With LDA, we obtain for rutile (titanium dioxide) (-1% (001) biaxial strain) a strain energy E_s of 2.560 meV/atom and an avg. in-plane stress (+ = tension) of -4.176 GPa. With GGA-PBEsol, we obtain for Nb2O5 (space group Pmmn) (-2% uniaxial strain along [001]) a strain energy E_s of 4.527 meV/atom and a uniaxial stress (tension positive) of -5.547 GPa. With PET-OMAD-S (machine-learned potential), we obtain for zincblende gallium nitride (+2.4% strain applied along the [001] axis) a strain energy E_s of 3.384 meV/atom and a uniaxial stress (tension positive) of 4.121 GPa. With PET-OMat-S (machine-learned potential), we obtain for hexagonal BaVSe3 (space group P63/mmc, no. 194) (-1% (0001) biaxial strain) a strain energy E_s of 1.403 meV/atom and an avg. in-plane stress (+ = tension) of -0.899 GPa. With GGA-PBE, we obtain for GeSi2O6 (space group C222, no. 21) (+1.5% (001) biaxial strain) a strain energy E_s of 2.326 meV/atom and an avg. in-plane stress (+ = tension) of 1.763 GPa. With r²SCAN, we obtain for Pb4C3Ge (space group P-4m2, no. 115) (+1% (001) biaxial strain) (remark: doubtful) a strain energy E_s of 1.357 meV/atom. With MACE-MPA-0 (machine-learned potential), we obtain for NbTi3O8 (space group P2/m, no. 10) (under biaxial strain of +2% in the (010) plane, other dimensions fixed) a strain energy E_s of 9.291 meV/atom and an avg. in-plane stress (+ = tension) of 5.957 GPa. Calculations on NaCl-type tin monophosphide (-1.5% strain applied along the [001] axis) with MACE-MPA-0 (machine-learned potential) yield a strain energy E_s of 2.816 meV/atom and a uniaxial stress (tension positive) of -2.888 GPa. With SevenNet-0 (machine-learned potential), we obtain for willemite-II silicon nitride (-1.5% (111) biaxial strain) a strain energy E_s of 8.266 meV/atom and an avg. in-plane stress (+ = tension) of -9.212 GPa. With PET-OMAD-S (machine-learned potential), we obtain for Ba2LaCu3O7 (space group Pmmm) (+3% uniaxial strain along [001]) a strain energy E_s of 4.052 meV/atom and a uniaxial stress (tension positive) of 3.115 GPa. With MACE-MPA-0 (machine-learned potential), we obtain for Fe2CoPd3Ni2 (space group Pmmm) (+3% biaxial strain in the (100) plane) a strain energy E_s of 13.20 meV/atom and an avg. in-plane stress (+ = tension) of 5.062 GPa. Calculations on InAl2Sb3 (space group P3m1) (+1% uniaxial strain along [1-100]) with PET-OMAD-S (machine-learned potential) yield a strain energy E_s of 0.683 meV/atom and a uniaxial stress (tension positive) of 0.676 GPa. With PET-MAD-S 1.6 (machine-learned potential), we obtain for SiGe (space group Pmm2, no. 25) (-1.5% (001) biaxial strain) a strain energy E_s of 4.070 meV/atom and an avg. in-plane stress (+ = tension) of -2.069 GPa. Calculations on hexagonal diamond silicon (space group P63/mmc, no. 194) (+2.4% (0001) biaxial strain) with GGA-PBEsol yield a strain energy E_s of 15.41 meV/atom and an avg. in-plane stress (+ = tension) of 5.002 GPa. Calculations on B19 WIr (applied [001]–[010] shear of +3.38%) with PET-OMAD-S (machine-learned potential) yield a strain energy E_s of 7.670 meV/atom and a shearing stress (τ) of 4.993 GPa. With GGA-PBEsol, we obtain for Li2GaAlO4 (space group Pc, no. 7) (+2% (001) biaxial strain) a strain energy E_s of 3.773 meV/atom and an avg. in-plane stress (+ = tension) of 3.164 GPa. Calculations on MnFeNi2 (space group Pmmm, no. 47) (-2% (001) biaxial strain) with PET-OMat-S (machine-learned potential) (remark: doubtful: it relaxed to a cell whose proportions differ from the given one's by over 8%) yield a strain energy E_s of 8.399 meV/atom and an avg. in-plane stress (+ = tension) of -5.669 GPa. Calculations on Co3NiSi4 (space group R3, no. 146) (+1.5% (0001) biaxial strain) with GFN1-xTB (tight binding) yield a strain energy E_s of 3.891 meV/atom and an avg. in-plane stress (+ = tension) of 3.269 GPa. With r²SCAN, we obtain for TiPtSi (space group Pnma) (-2.4% biaxial strain in the (100) plane) a strain energy E_s of 21.15 meV/atom and an avg. in-plane stress (+ = tension) of -9.637 GPa. Calculations on Pt3Fe (space group Cmmm, no. 65) (+1.5% (001) biaxial strain) with MEAM (force field) yield a strain energy E_s of 6.442 meV/atom and an avg. in-plane stress (+ = tension) of 4.785 GPa. Calculations on HfNb2VO8 (space group Cmmm, no. 65) (+0.8% strain applied along the [001] axis) with SevenNet-l3i5 (machine-learned potential) yield a strain energy E_s of 0.636 meV/atom and a uniaxial stress (tension positive) of 2.102 GPa. Calculations on cesium cadmium bromide (space group P63/mmc, no. 194) (-1% strain applied along the [11-20] axis) with GGA-PBE yield a strain energy E_s of 0.192 meV/atom and a uniaxial stress (tension positive) of -0.164 GPa. With GGA-PBE, we obtain for Na2CaNI (space group P4/mmm) (-1.5% uniaxial strain along [100]) a strain energy E_s of 0.751 meV/atom and a uniaxial stress (tension positive) of -0.686 GPa. With rigid-ion Morse (force field), we obtain for Sr2ZrSnO6 (space group P4/m) (-1% biaxial strain in the (110) plane) a strain energy E_s of 3.370 meV/atom and an avg. in-plane stress (+ = tension) of -4.015 GPa.